crystal, symmetry, system, functional, remark, result
alpha-AlNaO₂, -, "under uniaxial strain of +1% in the [11̄00] direction, other dimensions fixed", PBE, without LO-TO splitting, highest optical phonon frequency at Γ 645 cm^-1
GaInAsSb, "Pm, monoclinic", -4.5% (010) biaxial strain, PBEsol, -, computed energy band gap 0.00 eV
NbMoRu3Co3, Pm, -, PBE, -, computed energy band gap 0.00 eV
CuAu-ordered InGaSb2, P-4m2, -, RPBE+D3, -, average volume per atom 32.5 Å³ per atom